Simulation summary

r²SCAN gives Y3NiRu2 (P4/mmm) an E_form of -0.34 eV per atom.

r²SCAN predicts that cubic double perovskite Sr2MgTeO6 has an average Bader volume of Sr of 16.0 Å3, an average Bader volume of Mg of 4.4 Å3, an average Bader volume of Te of 7.9 Å3 and an average Bader volume of O of 13.3 Å3.

r²SCAN predicts that Ti8CuBi2 (C2/m) has a magnetization M of 0.00 μ_B/atom.

r²SCAN predicts that Sr2Pd4In3 (Cmce) has an E_form of -0.69 eV per atom.

r²SCAN predicts that TiIrZn (P-3m1) has a Ti 3d partial density of states at the Fermi level per eV per Ti atom of 0.28, an Ir 5d partial density of states at the Fermi level per eV per Ir atom of 0.23 and a Zn 3d partial density of states at the Fermi level per eV per Zn atom of 0.004.

r²SCAN gives BaMg4In2 (P42/mnm) a density of states at the Fermi energy of 0.61 per eV per atom.

r²SCAN predicts that LaSnF5 (C2/c) has an electron effective mass m* of 1.70 m_0.

r²SCAN gives Ti3AlN (Cmcm) a stiffness coefficient c44 of 104 GPa, a stiffness coefficient c55 of 126 GPa and a stiffness coefficient c66 of 138 GPa.

r2SCAN+rVV10 shifted to the HSE06 gap gives K6EuI8 (Fm-3m) a refractive index extrapolated to infinite wavelength of 1.66, a high-frequency relative permittivity of 2.76, an index of refraction at 589 nm of 1.69, an Abbe no. of 34, a direct absorption onset at α = 1 μm⁻¹ of 3.82 eV and a computed absorption onset relative to the band gap of 0.21 eV.

r²SCAN predicts that Y4Rh (Pm) has a magnetization M of 0.18 μ_B/atom.

r²SCAN gives NiPtZn3Sn2 (P63/mmc) an avg. Bader charge (Ni) of -0.51 e, an avg. Bader charge (Pt) of -1.25 e, an avg. Bader charge (Zn) of 0.21 e and an avg. Bader charge (Sn) of 0.57 e.

r2SCAN+U gives Ca2FeRhO6 (P21/c) a Fe 3d orbital occupancy per atom of 5.7, an occupied Fe 3d band centre relative to EF of -6.04 eV, a Rh 4d orbital occupancy per atom of 6.7, an occupied Rh 4d band centre relative to EF of -4.22 eV, an O 2p orbital occupancy per atom of 5.1 and an occupied O 2p band centre relative to EF of -3.03 eV.

r2SCAN + spin-orbit coupling gives Ag2PdCr2S6 (C2/m) a magnetocrystalline anisotropy constant of 0.055 MJ/m³ and an E_MAE of 0.038 meV per magnetic atom.

r2SCAN+rVV10 predicts that Ba3Ta2Se9 (P21/c) has an E_form of -1.51 eV per atom.

r²SCAN gives Ba2EuB6O12 (R-3) an ab-plane effective electron mass of 0.67 m_0 and an electron mass parallel to the c-axis of 0.44 m_0.

r2SCAN+rVV10 gives K2P3 (Fmmm) a pressure derivative of the band gap of -26.2 meV/GPa, a computed hydrostatic deformation potential of the gap (dE_g/dlnV) of 0.55 eV, a computed aV (lowest direct gap) of 0.55 eV and a bulk modulus under hydrostatic loading of 20.9 GPa.

r²SCAN predicts that Sc4BiSb2 (I-42d) has an avg. Bader charge (Sc) of 1.39 e, an avg. Bader charge (Bi) of -1.75 e and an avg. Bader charge (Sb) of -1.90 e.

r²SCAN predicts that CaAlSiH (P3m1) has a pressure derivative of the band gap of -29.3 meV/GPa, a computed hydrostatic deformation potential of the gap (dE_g/dlnV) of 1.54 eV, a computed aV (lowest direct gap) of -0.69 eV and a bulk modulus under hydrostatic loading of 52.4 GPa.

r²SCAN gives Zr3Cu2Zn (Fd-3m) an avg. Bader charge (Zr) of 0.78 e, an avg. Bader charge (Cu) of -0.88 e and an avg. Bader charge (Zn) of -0.49 e.

r2SCAN+rVV10 gives Rb4OBrCl (Cmcm) an a-axis hole effective mass of 0.91 m_0 and a hole eff. mass (c direction) of 0.94 m_0.

r²SCAN gives BaAgIn (Pnma) an In 5p orbital occupancy per atom of 2.8 and an occupied In 5p band centre relative to EF of -1.80 eV.

r²SCAN gives Ca2Au3Ga (Pmm2) an avg. Bader charge (Ca) of 1.45 e, an avg. Bader charge (Au) of -0.97 e and an avg. Bader charge (Ga) of 0.01 e.

r²SCAN predicts that Sr4Ag3In (Pmm2) has a spectral width of the hyperbolic regime of 0.00 eV and an average interband contribution to Im(ε) in the 800–2500 nm range of 33.

HSE06 gives Rb2CrAgH6 (P-3m1) a computed lowest direct bandgap of 3.38 eV.

r²SCAN gives NiAuSn (Pnma) a density of states at the Fermi energy of 0.43 per eV per atom.

r²SCAN gives BaScF5 (C2/c) a VB1–VB2 splitting of 0.00 eV.

r²SCAN gives Sc3IrGa3Ge2 (P-62m) a computed band gap including spin-orbit coupling of 0.00 eV.

r²SCAN gives CaCo3P2 (C2/m) a (ρλ)_max (worst transport axis) of 35.2 ×10⁻¹⁶ Ω m² and a current spin polarization of 61 %.

r2SCAN+U gives Cu3GaV4O14 (P1) a nearest-neighbour bond length d(V–O) of 1.63 Å, a nearest-neighbour bond length d(Ga–O) of 1.87 Å and a nearest-neighbour bond length d(Cu–O) of 1.91 Å.

r2SCAN+rVV10 gives AuGaTe3 (P-1) a stiffness coefficient c45 of 0.5 GPa, a stiffness coefficient c46 of -1.7 GPa and a stiffness coefficient c56 of 8.3 GPa.

r2SCAN+rVV10 predicts that Rb2K3BaBr6 (C2/m) has a C_abs/V of a small sphere in water (400–700 nm) of 2.6 μm²/μm³ and a C_abs/V of a small sphere in water (700–1350 nm) of 11 μm²/μm³.

r2SCAN+rVV10 predicts that RbNaCd3S4 (Cm) has a m*_DOS (electrons) of 0.24 m_0, a conduction band effective density of states Nc at 300 K of 3e+18 cm^-3, a spacing of the two lowest CBs of 1.70 eV, an effective mass of a hole (m*h) of 1.7 m_0, a m*_DOS,h of 5.3 m_0 and a valence band effective density of states Nv at 300 K of 3.1e+20 cm^-3.